Within TASK, rhombohedral CdMgS2 [R3m] (+1% axial strain in the [0001] direction) is found to have a computed energy gap of 3.5 eV.
Within r2SCAN+D3(BJ)-ATM, cubic AsO2 [Im-3m] is found to have a computed energy gap of 0.0 eV.
F [Cmce] (at 2 GPa) was studied in rVV10, where its computed energy gap equals 2.3 eV.
Within HSE, Hf2GaC [R-3m] (on the lattice of Ti2GaC) is found to have a computed energy gap of 0.0 eV.
Within r²SCAN, CaPtSi2 [P63/mmc] is found to have a computed energy gap of 0.0 eV.
Within DD-r2SCANH, orthorhombic NbKO3 [Amm2] (+0.8% biaxial strain parallel to (010)) is found to have a computed energy gap of 4.1 eV.
orthorhombic GaInPSb [Pmm2] was studied in MS0, where its computed energy gap equals 0.0 eV.
tetragonal Na3SbSe4 [I-42m] was studied in HSE, where its computed energy gap equals 2.5 eV.